Computed values

[LDA] delafossite CuO2Y [#166], shear strain of +1.5% between the [11-20] and [1-100] directions: energy relative to the unstrained cell = 0.705 meV/atom, shear stress = 0.937 GPa
[SevenNet-0 (machine-learned potential)] AlB2-type scandium diboride, [0001] axis strained uniaxially by +3%: energy relative to the unstrained cell = 4.500 meV/atom, uniaxial stress, positive in tension = 4.803 GPa
[PBEsol] trigonal Na2P2Th [#164], [0001] axis strained uniaxially by +3%: energy relative to the unstrained cell = 2.957 meV/atom, uniaxial stress, positive in tension = 1.259 GPa
[PBEsol] orthorhombic Ba3Hf4O12Sr [#38], +1.2% isotropic strain within the (001) plane: energy relative to the unstrained cell = 3.805 meV/atom, mean in-plane stress, positive in tension = 3.521 GPa
[r²SCAN] orthorhombic AlAu4Ca2GaMg2 [#21], -3% isotropic strain within the (010) plane: energy relative to the unstrained cell = 9.816 meV/atom, mean in-plane stress, positive in tension = -2.760 GPa
[r²SCAN] monoclinic yttrium(III) selenide [#12], +3% (001) biaxial strain, out-of-plane dimension fixed: energy relative to the unstrained cell = 16.94 meV/atom, mean in-plane stress, positive in tension = 2.919 GPa
[r²SCAN+D3(BJ)-ATM] tetragonal tin carbide [#136], [001] axis strained uniaxially by -0.5%: energy relative to the unstrained cell = 0.337 meV/atom, uniaxial stress, positive in tension = -1.294 GPa
[PET-OMAD-S (machine-learned potential)] hexagonal ditungsten nitride [#194], +0.8% isotropic strain within the (0001) plane: energy relative to the unstrained cell = 2.670 meV/atom, mean in-plane stress, positive in tension = 4.551 GPa
[r²SCAN] trigonal CsInO8W2 [#164], -3% (10-10) biaxial strain, out-of-plane dimension fixed: energy relative to the unstrained cell = 8.357 meV/atom, mean in-plane stress, positive in tension = -2.355 GPa
[PET-MAD-S 1.6 (machine-learned potential)] triclinic Mo2W [#2], +3% isotropic strain within the (010) plane: energy relative to the unstrained cell = 31.07 meV/atom, mean in-plane stress, positive in tension = 10.22 GPa
[PBEsol] orthorhombic zirconia [#29], -0.5% isotropic strain within the (010) plane: energy relative to the unstrained cell = 0.674 meV/atom, mean in-plane stress, positive in tension = -1.930 GPa
[r²SCAN] ThO2 [Fm-3m], -2.25% uniaxial strain along [111], other dimensions held: energy relative to the unstrained cell = 7.837 meV/atom, uniaxial stress, positive in tension = -7.401 GPa
[PBEsol] Hg4CdSe2Te3 [Imm2], -1% biaxial strain in the (010) plane: energy relative to the unstrained cell = 1.404 meV/atom, mean in-plane stress, positive in tension = -0.706 GPa
[SevenNet-0 (machine-learned potential)] L12 Ir3Ti, -1% isotropic strain within the (001) plane: energy relative to the unstrained cell = 2.230 meV/atom, mean in-plane stress, positive in tension = -2.504 GPa
[PBEsol] orthorhombic strontium stannate [#74], shear strain of +2.25% between the [010] and [100] directions: energy relative to the unstrained cell = 1.059 meV/atom, shear stress = 1.201 GPa
[r²SCAN+SOC] rhombohedral CO3Rb [#167], -3.6% (11-20) biaxial strain, out-of-plane dimension fixed: energy relative to the unstrained cell = 6.109 meV/atom, mean in-plane stress, positive in tension = -1.490 GPa
[rVV10] trigonal GeSb2Sc2Te7 [#164], +2% isotropic strain within the (0001) plane: energy relative to the unstrained cell = 5.537 meV/atom, mean in-plane stress, positive in tension = 1.354 GPa
[vdW-DF2] trigonal hafnium molybdate [#164], -1.2% isotropic strain within the (0001) plane: energy relative to the unstrained cell = 1.861 meV/atom, mean in-plane stress, positive in tension = -1.448 GPa
[PBEsol] orthorhombic BaLu4O8Pb [#38], -1.5% isotropic strain within the (001) plane: energy relative to the unstrained cell = 4.570 meV/atom, mean in-plane stress, positive in tension = -3.426 GPa
[PET-OMAD-S (machine-learned potential)] tetragonal ordered Mg0.5Zn0.5Te [#122], -0.5% isotropic strain within the (110) plane: energy relative to the unstrained cell = 0.295 meV/atom, mean in-plane stress, positive in tension = -0.326 GPa
[PET-OMAD-S (machine-learned potential)] trigonal Pb3S2Se4Sn3 [#164], [1-100] axis strained uniaxially by +0.75%: energy relative to the unstrained cell = 0.189 meV/atom, uniaxial stress, positive in tension = 0.297 GPa
[rev-vdW-DF2] ZnGa2STe2Se [P1], +1.6% biaxial strain in the (100) plane, other dimensions held: energy relative to the unstrained cell = 3.700 meV/atom, mean in-plane stress, positive in tension = 1.367 GPa
[mBEEF] rhombohedral barium titanate, +1% isotropic strain within the (10-10) plane: energy relative to the unstrained cell = 1.345 meV/atom, mean in-plane stress, positive in tension = 1.965 GPa
[PET-MAD-S 1.6 (machine-learned potential)] Mg2ZnAs2 [P3m1], -0.75% biaxial strain in the (0001) plane: energy relative to the unstrained cell = 1.052 meV/atom, mean in-plane stress, positive in tension = -1.146 GPa